Q: What does r2SCAN meta-GGA give for interstitial Ag in columbite-type MgV2O6 (Pbcn)?
A: The Ag-induced change in net cell magnetic moment (one atom added) is 1 μB.